Computed values

According to DFT-PBEsol, a (101)-oriented surface of RhCo4Al5 (space group P4/mmm) (11.2 Å film) has a magnetic moment of 0.17 μB/atom.
According to DFT-PBEsol, a (110)-oriented surface of FeZn (space group P4/mmm) (5.4 Å film) has a magnetic moment of 1.12 μB/atom.
According to DFT-PBEsol, a (001)-oriented surface of WPt2 (space group Cmcm) (6.8 Å film) has a surface energy of 2.26 J/m2.
According to PET-OMat-S (machine-learned potential), V(Mo)× in Mo2Al (space group P-3m1) (27-atom cell, Al-rich) has a formation energy of 1.86 eV.
According to BEEF-vdW, FrNa2LiCu2P2 (space group C2/m) (remark: doubtful: it includes the strain energy of another functional's geometry) has an energy of mixing from FrNa2Cu3P2 and FrNa2Li3P2 in the R-3m structure of -26.45 meV/atom.
At the DFT (r2SCAN) level, Ca(Yb) in YbCr2Si2 (space group I4/mmm) (1 in 5) (remark: doubtful: it relaxed to a cell whose proportions differ from the given one's by over 8%; 4f moments left out) shows a density of states within about 0.4 eV of the Fermi level of 0.439 states/eV per atom, a spin polarisation near the Fermi level of -3.30 %, a net spin moment of the cell of 30.7 μB and a largest spin moment on one atom of 3.204 μB.
According to DFT-PBEsol, a (001)-oriented surface of rock-salt NpS (10.8 Å film) has a surface energy of 1.10 J/m2.
According to DFT (r2SCAN), MgPd7Te2 (space group Fmmm) has a lattice constant a of 5.672 Å, a lattice constant b of 5.675 Å and a lattice constant c of 22.21 Å.
According to MACE-MPA-0 (machine-learned potential), the (001) surface of Cd2SiO4 (space group Fddd) (14.8 Å film) has a surface energy of 0.74 J/m2.
At the MN15-L level, InAsS (space group P21/m) shows a calculated band gap of 0.00 eV.
At the DFT (LDA) level, a (100)-oriented surface of BaGa2Si2 (space group Cmcm) (4.3 Å film) (remark: doubtful: it includes the strain energy of another functional's geometry) shows a surface energy of 0.90 J/m2.
At the PET-OMat-S (machine-learned potential) level, V(Sr)× in SrRh2Sn2 (space group P4/nmm) (30-atom cell, from the pure elements) shows a formation energy of 3.17 eV.
At the DFT (LDA) level, the (100) surface of Co2Ni (space group I4/mmm) (6.1 Å film) shows a work function of 4.49 eV.
According to DFT-PBEsol, N(O) (site 1 of 2) in LiGaMn2O6 (space group R3) (8.33% N) has a net spin moment of the cell of 11 μB and a largest spin moment on one atom of 2.524 μB.
At the DFT (LDA) level, Ni(i)× in RhNi3Se8 (space group P-3m1) (36-atom cell) shows a density of states within about 0.4 eV of the Fermi level of 0.476 states/eV per atom.
At the PET-OMat-S (machine-learned potential) level, Na3CrO4 (space group I-42m) shows a volume of 15.3 Å³/atom.
At the WC level, the (110) surface of Pb3SnSe3Te (space group P4mm) (9.4 Å film) shows a calculated smallest direct gap of 0.349 eV.
According to vdW-DF3-opt1, a neutral F interstitial in Al5NAs4 (space group Cm) (30-atom cell, from the pure elements) (remark: doubtful: it includes the strain energy of another functional's geometry) has a formation energy of -3.80 eV.
At the HSE06+D3 level, a sheet of BiSb2GaTe6 (space group Cm) (2 layers) shows a cleavage energy of 0.24 J/m2.
According to DFT (r2SCAN), Ta2VRh3Ni6 (space group C2/m) has a magnetic moment of 0.04 μB/atom.
According to SevenNet-0 (machine-learned potential), F(i)× in Cd2HgZnS4 (space group P1) (32-atom cell, from the pure elements) has a formation energy of -1.89 eV.
At the DFT (r2SCAN) level, Sb5Se8 (space group F-43m) shows a density of states within about 0.4 eV of the Fermi level of 0.211 states/eV per atom.
According to hybrid DFT (HSE06), Ca(Cu) in SrCu2O3 (space group Cmmm) (1 in 12) has a substitution energy of -3.76 eV.
At the DFT (LDA) level, a (10-10)-oriented surface of CoPtCu4 (space group P-3m1) (9.0 Å film) (remark: doubtful: it includes the strain energy of another functional's geometry) shows a surface energy of 2.37 J/m2.